{"compound": "the reaction Al(C2H5)2(EtCp)* → Al(C2H5)(EtCp)* + C2H5* on Al-terminated Ni2Al3(10-11)", "method": "RPBE//rev-vdW-DF2", "remark": "this method puts whole depositions too far uphill; an adsorbate's ring lies on the surface, and has nearly left its metal", "reaction energy for separately adsorbed reactants and products [eV]": -0.61}
{"compound": "GaN(0001) with Cl at three quarters of a monolayer relative to the top Ga layer", "system": "etch step *GaCl2 + *N + HF(g) + H2O(g) → *GaCl2-F + *N-H + H2O(g), where F is shared with Ga (HF splitting its H-F bond over GaCl2 and N, with H2O as the proton's relay), surface unit cell of 1.05 nm²", "method": "r2SCAN+rVV10", "remark": "not checked against measurements; other bonds change too; the polar slab has an unscreened field; the product isn't quite the equation's", "reaction energy ΔE = E(separated products) − E(separated reactants) [eV]": 0.31, "E(adsorbed products) − E(separated reactants) [eV]": -0.67, "desorption energy of the volatile product [eV]": 0.98}
{"compound": "surface step Si(CH3)3(N(C(CH3)(NCH3))(CH3))* → Si(CH3)3* + Me-amd* on Ni(111)", "system": "Me-amd: N,N'-dimethylacetamidinate", "method": "optB88-vdW//rev-vdW-DF2", "remark": "not checked against measurements", "reaction energy for separately adsorbed reactants and products [eV]": -0.51}
{"compound": "CH3C(O)CHC(CH2)O* + O* -> CH2C(O)CHC(CH2)O* + OH* on Ir (100)", "method": "optB88-vdW//rev-vdW-DF2", "remark": "not checked against measurements", "reaction energy for separately adsorbed reactants and products [eV]": -0.47}
{"compound": "WF6* + Zn* -> WF5* + ZnF* on W (110)", "method": "r2SCAN+rVV10//rev-vdW-DF2", "remark": "this method puts whole depositions too far uphill; an adsorbed state has a lower form, perhaps behind a barrier", "reaction energy for separately adsorbed reactants and products [eV]": -1.86}
{"compound": "a-GeSe2", "system": "reaction Se-Se + H2S → Se-SH + H-Se of one molecule with one Se-Se bond, at one 2.34 Å bond picked for a low transition state and for a low product, with the attacked Se bonded to 1 Se and 1 Ge, and the leaving Se to 1 Se and 1 Ge at an angle of 101° to the bond", "method": "rev-vdW-DF2 on r2SCAN+rVV10 geometries", "remark": "the same calculation in r2SCAN+rVV10 missed its lab check on reaction energies; a learned potential made the glass; counted from a lower form of the glass", "E(product) − E(empty glass) − E(free molecule) [eV]": -0.04}
{"compound": "reaction CH3OH* → CH3* + OH* on Al/Cu-terminated η2-CuAl(001) (axes b < c < a)", "method": "optB88-vdW//rev-vdW-DF2", "remark": "not checked against measurements", "reaction energy for separately adsorbed reactants and products [eV]": -1.78}
{"compound": "elementary step *H2O2 → *OOH + *H on Rh(111) in the presence of 1.9 adsorbed MeCp per nm²", "system": "1.57 nm² surface supercell", "method": "optB88-vdW//rev-vdW-DF2", "remark": "not checked against measurements; an adsorbed state may be short-lived", "reaction energy for separately adsorbed reactants and products [eV]": -0.33}
{"compound": "otherwise H-covered Ge(001)-2×1", "system": "reaction Cl* + H* → HCl(g) (recombinative desorption) at neighbouring atoms of two dimers in one row (Ge-Cl and Sn-H), 2.56 nm² cell", "method": "r2SCAN+rVV10", "remark": "not checked against measurements", "reaction energy including product desorption [eV]": 1.94}
{"compound": "H-covered (0001) surface of InN", "system": "reaction CH3(g) + H* → CH4(g) (abstraction by a radical) at a surface In atom, H on 3 of every 4 surface atoms, 1.30 nm² slab cell", "method": "rev-vdW-DF2//r2SCAN+rVV10", "remark": "not checked against measurements; its electronic state is in doubt", "net reaction energy including product desorption, from separated reactants to separated products [eV]": -2.39, "reaction energy excluding product desorption (separated reactants to adsorbed products) [eV]": -2.61, "desorption energy of the gas-phase product [eV]": 0.22}
{"compound": "diamond(001)-2×1, otherwise covered with H", "system": "reaction SiH3* → SiH2* + H* (decomposition of an adsorbed fragment; the group's H moves to a surface C atom that is bonded to its site) at the two atoms of one dimer (C-SiH3 and bare C), surface cell area 1.01 nm²", "method": "r2SCAN+rVV10", "remark": "not checked against measurements", "energy change of the reaction [eV]": -0.56}
{"compound": "splitting of Al(CH3)2* into Al(CH3)* and CH3* on the NiAl(100) surface with aluminum as the outermost layer", "method": "optB88-vdW//rev-vdW-DF2", "remark": "this method puts whole depositions too far uphill", "reaction energy for separately adsorbed reactants and products [eV]": -0.89}
{"compound": "clean Si(001)-2×1", "system": "reaction In (adatom) + Si (top layer) → In (top layer) + Si (adatom) (an adatom's exchange into the top layer), 2.36 nm² cell", "method": "r2SCAN+rVV10", "remark": "not checked against measurements; its electronic state is in doubt", "energy change of the reaction [eV]": 0.70}
{"compound": "β-Si3N4(0001) with 6.0 F and 6.0 NH per nm²", "system": "etch step (*N)2SiF2 + HCl(g) → (*N)SiClF2 + *NH (HCl breaking the Si-N back bond; once the site has reacted with 1 HF; the site also has a dative bond to *NH2), 1.50 nm² cell", "method": "HSE06-D3(BJ)//r2SCAN+rVV10 with a CCSD(T) cluster correction", "remark": "not checked against measurements; other bonds change too", "ΔE (separated reactants → product) [eV]": -0.92}
{"compound": "*Hf(NH)Cl3 → *Hf(NH)Cl2 + *Cl on the Hf/N-terminated HfN(100) facet", "method": "optB88-vdW//rev-vdW-DF2", "remark": "this method puts whole depositions too far uphill", "reaction energy for separately adsorbed reactants and products [eV]": 0.73}
{"compound": "the reaction MoI4* + H* → MoI3* + HI* on Mo/Si-terminated tetragonal MoSi2(110)", "method": "optB88-vdW//rev-vdW-DF2", "remark": "this method puts whole depositions too far uphill", "reaction energy for separately adsorbed reactants and products [eV]": 1.49}
{"compound": "N(CH3)2* → CH3NCH2* + H* on N-precovered, Si-terminated NbSi2(10-12) (5.9 N/nm²)", "system": "1.53 nm² surface supercell", "method": "RPBE//rev-vdW-DF2", "remark": "not checked against measurements; the surface itself rearranges; the layer rearranges into a lower form than its reference; the layer has a lower arrangement that the search missed", "reaction energy for separately adsorbed reactants and products [eV]": 0.13}
{"compound": "dissociation of adsorbed cyclo[C(CF3)CHC(CF3)OSiHO] into cyclo[C(CF3)CHC(CF3)OSiO]* and H* on Cu(111)", "method": "rev-vdW-DF2", "remark": "not checked against measurements", "reaction energy for separately adsorbed reactants and products [eV]": 0.27}
{"compound": "SiH3CH3* → SiH2CH3* + H* on Cl-precovered, Si-terminated NiSi2(111) (9.5 Cl/nm²)", "system": "1.15 nm² surface supercell", "method": "r2SCAN+rVV10//rev-vdW-DF2", "remark": "not checked against measurements; the surface itself rearranges; the layer rearranges into a higher form than its reference, and a lower one may exist", "reaction energy for separately adsorbed reactants and products [eV]": 0.60}
{"compound": "reaction Co(EtCp)2* + H* → Co(EtCp)* + EtCpH* on Co/Si-terminated CoSi2(110)", "system": "EtCpH: 1-ethylcyclopentadiene", "method": "r2SCAN+rVV10//rev-vdW-DF2", "remark": "this method puts whole depositions too far uphill", "reaction energy for separately adsorbed reactants and products [eV]": -2.09}
{"compound": "amorphous SiO2 surface with an OH density of 4.1 nm⁻²", "system": "etch step (*O)3Si(OH) + HF(g) → (*O)2SiF(OH) + *OH (HF breaking the Si-O back bond, with a neighbouring group of the surface as the proton's relay), initial first coordination shell of one Si: four O neighbors at 1.60, 1.63, 1.64, 1.64 Å, in-plane cell area 1.45 nm²", "method": "RPBE//r2SCAN+rVV10", "remark": "not checked against measurements; one patch of a glass that a learned potential made; one site of one small amorphous model; the surface is metastable, as it has a lower form", "ΔE_rxn (separated reactants → product) [eV]": 0.32, "reaction energy ΔE = E(product) − E(separated reactants), most favorable site found [eV]": -1.27}
{"compound": "elementary step AlH(CH3)2* ⟶ AlH(CH3)* + CH3* on RuAl(100) (Al termination) precovered with 1.9 PF3/nm²", "system": "1.07 nm² surface supercell", "method": "rev-vdW-DF2", "remark": "this method puts whole depositions too far uphill; it may split as it lands", "reaction energy for separately adsorbed reactants and products [eV]": 0.47}
{"compound": "H-free amorphous silicon oxycarbide with 9 at.% C (Si42C10O64 model)", "system": "reaction Si-O + HBr → Si-Br + H-O of one molecule with one Si-O bond, lowest-lying among such bonds considered", "method": "PBE0-D3(BJ) on r2SCAN+rVV10 geometries", "remark": "the same calculation in r2SCAN+rVV10 missed its lab check on reaction energies; the glass is a bond-switching model", "E(product) − E(empty glass) − E(free molecule) [eV]": -1.24}
{"compound": "hydroxylated bixbyite Y2O3(111), with 3.1 bridging OH per nm²", "system": "etch step HF(g) → F (on 1 Y) + H (on 1 O) (HF splitting its H-F bond, starting over Y and O), 1.94 nm² cell", "method": "r2SCAN+rVV10", "remark": "not checked against measurements", "ΔE_rxn (separated reactants → product) [eV]": -1.98}